Computed values

Compound & Space group & Case & Theory & Remark & Result \\
\hline
delafossite copper scandium oxide & R-3m, no. 166 & - & a photodiode's simulation (drift-diffusion, with HSE06's gap and AMSET on r2SCAN's bands) & for evenly absorbed light, since the calculation absorbs none & photodiode f_3dB 1.14 GHz; J_sat 254.2 A/cm² \\
silver cadmium aluminum telluride (AgCdAlTe3) & Cm, no. 8 & wavelength: 540, thickness: 2000, diameter: 50, bias: 3, gap: HSE06, bands: semilocal & a photodiode's simulation (drift-diffusion, with HSE06's gap and AMSET on r2SCAN's bands) & - & photodiode f_3dB 12.07 GHz; QE (λ = 540 nm) 100 %; product of 3 dB bandwidth and QE 12.07 GHz; J_sat 580.9 A/cm² \\